DFT results

Calculations on a Zn atom (bonded to 4 O; 3.19 Å from the defect) at an O vacancy (charge +2; the missing O was bonded to 1 In, 1 Ga and 1 Zn; nearest metals Zn at 2.3 Å, In at 2.6 Å, Ga at 2.7 Å, Zn at 3.2 Å and In at 3.4 Å) in amorphous InGaZnO4 with LAK on r²SCAN geometries (remark: such values missed their lab check; a learned potential made the glass; the sign means little, as η is near 1) yield a ⁶⁷Zn quadrupolar coupling constant C_Q of 23.8 MHz.